Simulation summary

C₁₄H₂₄Cu₂O₁₈ [P1̄, triclinic] / r2SCAN+rVV10 / elastic stiffness constant C11 35.9 GPa / elastic stiffness constant C12 12.4 GPa / elastic stiffness constant C13 10.6 GPa / elastic stiffness constant C22 34.3 GPa / elastic stiffness constant C23 17.4 GPa / elastic stiffness constant C33 68.3 GPa
ordered NiIn₀.₅Ga₀.₅ [P6₃/mmc, hexagonal] / r2SCAN meta-GGA / mean Bader basin volume V_Bader of Ni 13.2 Å^3 / mean Bader basin volume V_Bader of In 16.9 Å^3 / mean Bader basin volume V_Bader of Ga 13.7 Å^3
ordered Hg₀.₅Zn₀.₅Se [Pmn2₁, orthorhombic] / r2SCAN+rVV10 shifted to the HSE06 gap / refractive index for 589 nm light polarised parallel to the a-axis 2.96 / refractive index along the b axis at 589 nm 3.05 / RI at 589 nm (along c) 2.99
RbO₆ [C2/c, monoclinic] / r2SCAN meta-GGA / average QTAIM charge of Rb 0.93 e / average QTAIM charge of O -0.15 e
Pt₃Pd₄Ti [Immm, orthorhombic] / r2SCAN meta-GGA / CIELAB lightness L* 86 / CIELAB red-green coordinate a* 2 / yellowness (b*) 1 / C*ab 2
AgMg₄Ca₅ [P4/mmm, tetragonal] / r2SCAN meta-GGA / modulus of rigidity (G) 14.2 GPa / modulus of elasticity 36.4 GPa / Poisson ratio (ν) 0.29 / crystallographic density Dx 2.25 g/cm^3 / inverse volume compressibility 28.6 GPa / universal anisotropy index A^U 2.6
AlPbKCl₆ [P312, trigonal] / r2SCAN + SOC / spin splitting of the valence band 30 meV / spin splitting ΔCB 0.00 meV / conduction-band spin-splitting constant α 0.08 eV Å
Bi₆ZrO₁₆P₂ [C2, monoclinic] / r2SCAN meta-GGA / modulus of rigidity (G) 25.7 GPa / modulus of elasticity 67.8 GPa / Poisson ratio (ν) 0.32 / crystallographic density Dx 7.73 g/cm^3 / inverse volume compressibility 58.9 GPa / universal anisotropy index A^U 4.3
InLa₂Te [Cmcm, orthorhombic] / r2SCAN+rVV10 / formation energy -1.25 eV/atom
Sn₂Pd₄MgLi [R3̄m, rhombohedral] / r2SCAN meta-GGA / interband contribution to ε2 at 3 eV 5.2 / interband contribution to ε2 at 5 eV 5.8
CsCu2ICl2 [P21/m] / r2SCAN + SOC / spin splitting of the valence band 0.00 meV / VB spin-splitting coefficient α 0.00 eV Å / spin splitting ΔCB 0.00 meV / conduction-band spin-splitting constant α 0.00 eV Å
ZnBr₂ [I4₁/acd, tetragonal] / r2SCAN+rVV10 / average QTAIM charge of Zn 1.02 e / average QTAIM charge of Br -0.51 e